r2SCAN ΔSCF on r2SCAN+rVV10 geometries run on a-HfO₂ with OH coverage of 6.7 nm⁻², C atom (in a molecule with no bond to the surface; bonded to 2 C; one of 2 alike) of intact adsorbed 3-hexyne, at a coverage of 0.84/nm² (remark: its lab check passed, but had no case like this; one small patch, and a learned potential made the glass) finished: C 1s binding energy (referenced to the vacuum level of the adsorbate-free surface, calibrated to one measured line) = 289.12 eV
HSE06 ΔSCF on r2SCAN+rVV10 geometries run on trimethylsilylated α-cristobalite SiO₂(101) (2.4 OSiMe3/nm², 2.4 OH/nm²), C atom (in a molecule with no bond to the surface; bonded to 3 H and C; one of 3 alike) of intact adsorbed (3-aminopropyl)triethoxysilane, at a coverage of 0.61/nm² (remark: its lab check passed, but had no case like this; one of several forms of this termination) finished: C 1s binding energy (referenced to the vacuum level of the adsorbate-free surface, calibrated to one measured line) = 290.06 eV